Computed values

- YScCu2Te4 (P2/m): HSE06 energy of formation -1.06 eV/atom